DFT results

Os4GeSi3 (R3), +1.5% biaxial strain in the (11-20) plane / GGA-PBEsol / atomic volume 14.0 Å3/atom
ZrS$_{2}$ (Pa$\bar{3}$) / PBE+D3(BJ) / crystal density 4.161 g/cm^3 / average nearest-neighbor distance 2.571 Å / lattice parameter a 6.283 Å / shortest interatomic distance involving Zr 2.571 Å [experimental value: ZrS2 (P-3m1): density 3.81 g/cm³]